First-principles data

## wurtzite-stannite Cu2ZnGeS4 (Pmn21)
PBEsol results
volume: 18.2 Å³/atom